According to HSE, Li4(BH4)(NH2)3 (space group I2_13, cubic) has a calculated band gap of 5.23 eV.
According to HSE, Ga2Al8As5P5 (space group C2) has a calculated band gap of 1.92 eV.
At the HSE level, MoGa6Al7Sb7As7 (space group R3, rhombohedral) shows a calculated band gap of 0.00 eV.
According to r²SCAN, Li2PuGe2 (space group I4/mmm, tetragonal) has a calculated band gap of 0.00 eV.
At the HSE level, Al4SnO8 (space group P-1, triclinic) shows a calculated band gap of 4.75 eV.
According to r2SCANh, Lu15MgTi7SbO40 (space group P1, triclinic) has a calculated band gap of 4.51 eV.
At the HSE level, Ag20Ge10OS20 (space group P-1, triclinic) shows a calculated band gap of 1.46 eV.
According to HSE, Zr5Ge3O16 (space group I-4, tetragonal) has a calculated band gap of 5.72 eV.